Computed values

According to HSE06, as a correction to r2SCAN, a monoclinic Gd2MoO6(4 2 -1) slab (remark: about 1.6 eV more on a face of like energy) has an electron affinity χ calculated with HSE06 of 3.59 eV and a HSE06 depth of the valence band maximum below the vacuum level of 7.05 eV.
According to HSE06, as a correction to r2SCAN, the (110) surface of Pb2ZrTiO6 (P4mm) has an electron affinity χ calculated with HSE06 of 2.72 eV and a HSE06 depth of the valence band maximum below the vacuum level of 6.18 eV.
At the HSE06, as a correction to r2SCAN level, the (100) surface of Ba8ZrTi7O24 (I4mm) shows an electron affinity χ calculated with HSE06 of 2.14 eV and an ionization energy of the lowest-energy surface (HSE06) of 5.48 eV.
At the HSE06, as a correction to r2SCAN level, a triclinic BaBi6O4(PO4)4(0 0 1) slab (P-1, No. 2) shows an electron affinity χ calculated with HSE06 of 1.84 eV and a HSE06 depth of the valence band maximum below the vacuum level of 6.72 eV.
At the HSE06, as a correction to r2SCAN+rVV10 level, an orthorhombic TlBa2AlS4(0 1 1) slab (Pnma, No. 62) shows an electron affinity χ calculated with HSE06 of 2.14 eV.